PrSCl (space group P4/nmm) by DFT (PBEsol) -> density 5.355 g/cm3, mean nearest-neighbour distance 2.806 Å, unit-cell parameter a 4.169 Å, cell length c 7.436 Å, mean bond length between the S site and its 13 nearest neighbours 3.298 Å
MgInN (space group P4/nmm) by r2SCAN+rVV10 -> density 5.327 g/cm3, mean nearest-neighbour distance 2.175 Å, unit-cell parameter a 3.066 Å, cell length c 10.16 Å, mean bond length between the Mg site and its 5 nearest neighbours 2.183 Å
SrAl2P2 (space group P63/mmc) by DFT (r2SCAN) -> density 2.969 g/cm3, mean nearest-neighbour distance 2.570 Å, unit-cell parameter a 3.900 Å, cell length c 17.29 Å, mean bond length between the Sr site and its 6 nearest neighbours 3.057 Å
gamma′-Ni3Al by DFT (PBEsol) -> density 7.737 g/cm3, mean nearest-neighbour distance 2.488 Å, unit-cell parameter a 3.519 Å, mean bond length between the Ni site and its 12 nearest neighbours 2.488 Å [measured: density = 7.5 g/cm³, a = 3.568 Å (L12)]